{"compound": "IrYO4 (10-1) surface", "space_group": "#14", "system": "outermost layer 2 O, subsurface O, from the bulk band edges", "method": "r²SCAN", "E_vac − E_VBM [eV]": 5.96}
{"compound": "Mg2AsN3", "space_group": "Cmc21", "system": "interstitial N", "method": "r2SCAN with HSE06 band edges", "remark": "further charges may be stable", "0–0 transition energy for electron capture starting from charge state 0 [eV]": 1.78, "lattice relaxation energy for electron capture by the 0 charge state [eV]": 0.99, "average phonon energy ⟨ħω⟩ for electron trapping at a defect of charge 0 [meV]": 83, "classical NMP barrier (e⁻ capture, initial charge state 0) [eV]": 0.16, "vertical emission energy for radiative electron capture by the 0 state [eV]": 0.79, "emission FWHM at room temperature for electron capture in charge state 0 [eV]": 0.70}